Computed values

| Compound | Case | Method | Remark | Result |
|---|---|---|---|---|
| freestanding Hf0.5Zr0.5O2 membrane with (111) faces and 2 cation layers, derived from the polar oIII polymorph (Pca2_1) | polar axis: c, ordering: alternate Hf and Zr planes, cell area: 45 Å², adsorbed per face: 4 H2O/cell, positive-to-negative face transfer: 1 H⁺/cell | HSE06 on r2SCAN+rVV10 geometries | not checked against measurements; some molecules are loosely bound and turn easily; sensitive to the arrangement of H; the k-mesh can miss a band edge | χ (bulk CBM, P⁺ surface) 1.24 eV; E_ea relative to the bulk conduction-band edge (negatively polarised face) 0.17 eV |
| freestanding HfO2 membrane with (100) faces and 6 cation layers, derived from the polar oIII polymorph (Pca2_1) | top and bottom surfaces each with 3 adsorbed H2O per 25 Å² cell, polar direction c | HSE06 on r2SCAN+rVV10 geometries | not checked against measurements; some molecules are loosely bound and turn easily; sensitive to the arrangement of H; the k-mesh can miss a band edge | χ (from bulk CBM, face with higher E_vac) 1.05 eV; EA (bulk band edge, lower-vacuum-level surface) 1.02 eV |
| M-phase (P21/c) ZrO2 (001) film with 8 layers of metal ions and vacuum on both sides | clean surface | r2SCAN+rVV10 | not checked against measurements; the k-mesh can miss a band edge | average bulk-based EA of the two surfaces 3.46 eV |